DFT results

Task: estimate the WC result for CdSn$_{2}$MgTe$_{4}$ (P2/m, No. 10).
Answer: formation enthalpy -0.42 eV atom⁻¹